Computed values

Q: What does r2SCAN+rVV10 give for CsS(010) with a CoGa3(111) overlayer?
A: The closest atomic contact across the interface is 2.22 Å and the interfacial dipole shift is 1.10 eV.

Task: estimate the r2SCAN+rVV10 result for trigonal La2O3(0001) with a Mo3Ga(111) overlayer.
Answer: closest atomic contact across the interface 2.04 Å and interfacial dipole shift 1.59 eV